Calculated properties

Crystal, Space group, Functional, Remark, Result
Rh2V3, #139, r2SCAN, -, wavelength of the reflectance dip 410 nm; reflectivity at the dip wavelength 60 %
HfN4YZr2, #160, r2SCAN, -, EFG tensor eigenvalue Vzz for Y -3.87 ×10²¹ V/m²; electric field gradient asymmetry η at the yttrium nucleus 0.00; EFG tensor eigenvalue Vzz for Hf 3.13 ×10²¹ V/m²; electric field gradient asymmetry η at the hafnium nucleus 0.00; absolute value of the nuclear quadrupole coupling constant of hafnium 255 MHz; highest Hf NQR frequency 54.6 MHz
Au7Pd, #225, r2SCAN, -, mean Pd Bader volume 15.6 Å^3; mean Au Bader volume 17.4 Å^3
CsYGeCl6, P312, r2SCAN+rVV10, -, m*_DOS (electrons) 2.9 m0; effective density of states for electrons at T = 300 K 1.2e+20 per cm³; gap to the next-higher conduction band 0.20 eV; hole eff. mass 17 m0; hole DOS effective mass 15 m0; effective density of states in the valence band at 300 K 1.5e+21 per cm³
HfNiS5Sr2, #36, r2SCAN, -, B/G 1.94; vl 4.30 km s⁻¹; transverse acoustic velocity 2.38 km s⁻¹; average elastic wave velocity vm 2.65 km s⁻¹; Debye temperature TD 280 K; glass limit of κ_lat 0.63 W m-1 K-1
CrF7Fr3, #55, r2SCAN+U, -, EFG tensor eigenvalue Vzz for Cr 11.0 ×10²¹ V/m²; electric field gradient asymmetry η at the chromium nucleus 0.00; absolute value of the nuclear quadrupole coupling constant of chromium 39.9 MHz; highest Cr NQR frequency 20.0 MHz
Ir4NbSi3Y2, #115, r2SCAN, -, "plasma energy ħω_p 2.40 eV; Fermi velocity vF (rms) 2.65 ×10⁵ m/s; bulk resistivity × electron mean free path 25.7 ×10⁻¹⁶ Ω m²; minimum plasma frequency 1.65 eV; ωp,max 2.70 eV; ρ × λ (best axis) 20.9 ×10⁻¹⁶ Ω m²"
Ag2Cl8TlU, #2, r2SCAN+U, -, effective density of states in the valence band at 300 K 2.4e+20 per cm³; energy separation to the next valence band of the same spin 0.52 eV; separation of the valence-band edges of the two spin channels 0.02 eV
Tl2BeI4, P21, r2SCAN+rVV10, -, formation energy relative to the convex hull 0.0 meV per atom; cohesive energy 2.76 eV per atom; calculated density 6.01 g/cc; spin-orbit-corrected formation energy per atom -0.645 eV per atom
Hf2Au, I4/mmm, r2SCAN, -, mean Hf Bader volume 17.3 Å^3; mean Au Bader volume 24.7 Å^3
MoSi2Zr2, #127, r2SCAN, -, average Zr Bader charge 1.46 e; average Mo Bader charge -0.27 e; average Si Bader charge -1.32 e
BaGe4Ir4La, #123, r2SCAN, "metallic, and in good metals electrons carry most of the heat", B/G 1.45; vl 4.03 km s⁻¹; transverse acoustic velocity 2.42 km s⁻¹; average elastic wave velocity vm 2.68 km s⁻¹; Debye temperature TD 294 K; glass limit of κ_lat 0.67 W m-1 K-1
NiPdV2, #123, r2SCAN, -, "plasma energy ħω_p 4.36 eV; Fermi velocity vF (rms) 3.16 ×10⁵ m/s; bulk resistivity × electron mean free path 8.78 ×10⁻¹⁶ Ω m²; minimum plasma frequency 4.02 eV; ωp,max 4.98 eV; ρ × λ (best axis) 7.13 ×10⁻¹⁶ Ω m²"
AgInLa2S5, #36, r2SCAN, -, elastic modulus c44 22.1 GPa; elastic modulus c55 27.1 GPa; elastic modulus c66 26.8 GPa
Ag2YZn9, #166, r2SCAN, -, Y 4d PDOS at EF (states/eV/Y atom) 0.68; Ag 4d PDOS at EF (states/eV/Ag atom) 0.039; Zn 3d PDOS at EF (states/eV/Zn atom) 0.006
Ac2(CN2)S2, C2/m, r2SCAN, -, volume per atom 22 Å³ per atom